| crystal | symmetry | theory | result |
|---|---|---|---|
| monoclinic Sn5Co2Sc4 | P2/m | r2SCAN | electrons per atom (filled shells, Sn 5p) 2.8; band centre from the Fermi level (filled shells, Sn 5p) -3.18 eV |
| orthorhombic Pt5CoFe2 | Pbam | r2SCAN | electrons per atom (filled shells, Fe 3d) 6.4; band centre from the Fermi level (filled shells, Fe 3d) -3.98 eV; electrons per atom (filled shells, Co 3d) 7.7; band centre from the Fermi level (filled shells, Co 3d) -2.54 eV; electrons per atom (filled shells, Pt 5d) 9.0; band centre from the Fermi level (filled shells, Pt 5d) -3.74 eV |
| orthorhombic Ga2ZnAg2 | Cmc21 | r2SCAN | electrons per atom (filled shells, Ag 4d) 9.8; band centre from the Fermi level (filled shells, Ag 4d) -5.42 eV; electrons per atom (filled shells, Zn 3d) 10; band centre from the Fermi level (filled shells, Zn 3d) -7.85 eV; electrons per atom (filled shells, Ga 4s) 1.3; band centre from the Fermi level (filled shells, Ga 4s) -6.63 eV |
| monoclinic HgBrF5 | C2/c | r2SCAN+rVV10 | electrons per atom (filled shells, Hg 5d) 9.9; band centre from the valence band top (filled shells, Hg 5d) -4.58 eV; electrons per atom (filled shells, Br 4p) 3.3; band centre from the valence band top (filled shells, Br 4p) -4.13 eV; electrons per atom (filled shells, F 2p) 5.5; band centre from the valence band top (filled shells, F 2p) -3.29 eV |
| monoclinic Ga3Ti4Y2N3 | C2/c | r2SCAN | electrons per atom (filled shells, Ga 4p) 2.4; band centre from the Fermi level (filled shells, Ga 4p) -3.04 eV; electrons per atom (filled shells, N 2p) 4.1; band centre from the Fermi level (filled shells, N 2p) -5.09 eV |
| Hf3NbMn4 | Pmmm | r2SCAN | electrons per atom (filled shells, Hf 5d) 3.2; band centre from the Fermi level (filled shells, Hf 5d) -2.12 eV; electrons per atom (filled shells, Nb 4d) 4.4; band centre from the Fermi level (filled shells, Nb 4d) -2.30 eV; electrons per atom (filled shells, Mn 3d) 5.8; band centre from the Fermi level (filled shells, Mn 3d) -2.10 eV |
| urea (CH4ON2) | - | r2SCAN+rVV10 | electrons per atom (filled shells, N 2p) 4.2; band centre from the valence band top (filled shells, N 2p) -4.79 eV |
| triclinic C10H10Br6N2O2U | P-1 | r2SCAN+rVV10 | electrons per atom (filled shells, Br 4p) 5.3; band centre from the valence band top (filled shells, Br 4p) -0.96 eV |